GGA-PBEsol predicts that a thin (010)-oriented layer of In$_{2}$Pd (thickness ≈ 7 Å, indexed as {100} in the underlying tetragonal cell, Ga substituted for the outermost In) has a mean nearest-neighbour distance of 2.668 Å, a distance between the outermost atomic planes of 4.895 Å and a distance from a substituent to the closest unsubstituted atom of the slab of 2.805 Å.
rVV10 gives a nanosheet of CdSnSSe in R3m (N = 3 layers) a mean nearest-neighbour distance of 2.641 Å, a distance between the outermost atomic planes of 20.85 Å and an avg. interlayer spacing of 7.922 Å.
rev-vdW-DF2 gives a sheet of CoMoS2Se2 in Cm (2 layers) a mean nearest-neighbour distance of 2.337 Å, a distance between the outermost atomic planes of 9.239 Å and an avg. interlayer spacing of 6.016 Å.
GGA-PBE predicts that a (11-20) slab of Ni$_{2}$Ru$_{2}$SiGe in P3m1 (8.2 Å thin film) has a mean nearest-neighbour distance of 2.435 Å, a film thickness (nucleus to nucleus) of 6.625 Å and a minimum interatomic distance of 2.344 Å.
GGA-PBEsol gives a (010) slab of m-ZrO$_{2}$ (10.4 Å thin film) a mean nearest-neighbour distance of 2.027 Å, a film thickness (nucleus to nucleus) of 9.402 Å and a minimum interatomic distance of 1.907 Å.
GGA-PBEsol predicts that the (010) surface of RbTlTe in Pnma (5.1 Å film) has a mean nearest-neighbour distance of 3.193 Å, a film thickness (nucleus to nucleus) of 3.318 Å and a minimum interatomic distance of 3.056 Å.
GGA-PBE predicts that a (001) slab of MnKS$_{2}$ in C2/c (9.7 Å thin film) (remark: doubtful) has a mean nearest-neighbour distance of 2.451 Å, a film thickness (nucleus to nucleus) of 9.069 Å and a minimum interatomic distance of 2.116 Å.
GGA-PBEsol gives a (110) slab of Nb in Im-3m (4.6 Å thin film) a mean nearest-neighbour distance of 2.681 Å, a film thickness (nucleus to nucleus) of 2.127 Å and a minimum interatomic distance of 2.681 Å.